Calculated properties

WC predicts that monoclinic Ca2 Hf1 Sb4 Zr1 (No. 10) has a DOS near E_F (about ±0.4 eV) of 0.272 states/eV per atom. DFT (PBEsol) gives a neutral missing oxygen atom (next to 5 Sc and 1 Zr) in monoclinic O1 Sc3 Zr1 (No. 8) (calculated in a cell of 30 atoms) a DOS near E_F (about ±0.4 eV) of 1.122 states/eV per atom. HISS gives Pb substituting for Y in Y2AsSb (R-3m) (1 in 14) a DOS near E_F (about ±0.4 eV) of 0.171 states/eV per atom. DFT-LDA predicts that Mg2Sc3Hf (P4/mmm) has a DOS near E_F (about ±0.4 eV) of 1.191 states/eV per atom.